Computed values

- zinc-blende GaP, Sb-for-P substitution (SbP), electrically neutral: GGA-PBEsol shortest Sb–Ga distance around Sb (×4) 2.55 Å, Sb–Ga stretching force constant for the 4 nearest Ga neighbors 7.3 eV/Å²